Calculated properties

1. orthorhombic I$_{3}$In$_{2}$Na (Immm): r2SCAN meta-GGA volume 39.8 Å³ per atom
2. monoclinic C$_{2}$I$_{4}$O$_{2}$Pt$_{2}$ (C2/c), biaxially strained by +1.6% in the (010) plane: rVV10 volume 28.6 Å³ per atom
3. orthorhombic GaIr$_{2}$Mn$_{2}$SiTi$_{2}$ (C222), uud state: BLYP density of states within about 0.4 eV of the Fermi level 0.850 states/eV per atom, largest spin moment on one atom 0.022 μB
4. Ag12In3Sn (P4/mmm): HSE06 hybrid DFT calculated band gap 0.00 eV
5. trigonal Al$_{2}$CNTa$_{4}$ (P$\bar{3}$1m): PET-OMat-S (machine-learned potential) volume 14.3 Å³ per atom
6. Ti4CoCu (P4/mmm): DFT (PBEsol) net magnetic moment 0.04 μB per atom
7. Co8Pt (I4/mmm), -0.5% uniaxial strain along [110]: PBEsol+DMFT largest lasting moment of a d shell in the paramagnet 0.747 μB, largest instantaneous moment of a d shell 1.619 μB, mass enhancement of the quasiparticles 2.159
8. orthorhombic Fe$_{4}$Ni$_{2}$PdPt (Cmmm), under an applied pressure of 5 GPa: DFT-LDA (remark: doubtful) magnetocrystalline anisotropy (positive for an easy axis) -0.044 meV/atom, magnetocrystalline anisotropy per volume (positive for an easy axis) -0.617 MJ/m³
9. BaCu6As2 (P4/mmm): DFT (PBEsol) density of states within about 0.2 eV of the Fermi level 0.318 states/eV per atom
10. Sr2Pt3CdSb4 (P-4m2): r²SCAN+SOC volume 24.3 Å³ per atom
11. Rh2ZnPtBi8 (I4/mmm): HSE06 hybrid DFT volume 25.8 Å³ per atom
12. trigonal CrO$_{8}$RbSe$_{2}$ (P$\bar{3}$), in the RbCrS$_{2}$O$_{8}$ lattice: r2SCAN meta-GGA mean electron effective mass 2.80 electron masses
13. cubic AuRh$_{3}$ (Pm$\bar{3}$m): MACE-MPA-0 (machine-learned potential) (remark: without LO-TO splitting) highest zone-center phonon frequency 185 cm⁻¹
14. rhombohedral Be$_{2}$Mg$_{3}$Se$_{2}$Te$_{3}$ (R3m): DFT (PBEsol) volume 26.0 Å³ per atom
15. Rb2AgRhF6 (Fm-3m): BLYP (remark: doubtful: it includes the strain energy of another functional's geometry) formation energy -2.20 eV per atom
16. BaSn2Te3 (P-3m1), P-3m1 order with 17% unlike pairs: r2SCAN meta-GGA volume 36.1 Å³ per atom